tBuNH2 adsorbed on bare monoclinic HfO2(-111) (not dissociated, surface concentration 0.76E14 cm-2) was studied in HSE06-D3//r2SCAN+rVV10, where its E_slab+ads − E_slab − E_ads,free equals -1.81 eV.